Calculations on chalcopyrite AgInSe2 [I-42d, tetragonal] (biaxially strained by +2% in the (001) plane, cell otherwise fixed) with LDA yield an elastic strain energy of 8.002 meV atom⁻¹ and a mean in-plane normal stress in the tension-positive convention of 2.295 GPa.

With optB88-vdW, we obtain for B20 NiSi a near-Fermi-level density of states (DOS, window half-width ≈ 0.2 eV) of 0.327 states/eV per atom.

Calculations on In2NP [P3m1] (+1.5% shear strain between [1-100] and [0001]) with PET-MAD-S 1.6 (machine-learned potential) yield an elastic strain energy of 0.332 meV atom⁻¹ and a σ_shear of 0.366 GPa.

With PBE, we obtain for SnGe9Si6 [P3m1] (+1% uniaxial strain along [0001]) a strain averaged over the two transverse directions of -0.210 %.

With revPBE, we obtain for Be3InPSb2 [P-6m2, hexagonal] a near-Fermi-level density of states (DOS, window half-width ≈ 0.2 eV) of 0.247 states/eV per atom.

Calculations on Hg3ZnTe4 [P-4m2] (+1.2% biaxial strain in the (001) plane) with PET-OMAD-S (machine-learned potential) (remark: without LO-TO splitting) yield a highest phonon wavenumber at q = 0 (without LO–TO splitting) of 168 1/cm.

Calculations on GeBiInSe4 [I-4m2, tetragonal] with PET-OMAD-S (machine-learned potential) yield a lowest q = 0 optical phonon frequency ν_opt (minus sign if imaginary) of -97.67 1/cm.

Calculations on Pb3SeO6 [Cmcm, orthorhombic] (at 3 GPa) with rVV10 yield a V/N of 18.0 Å³/atom.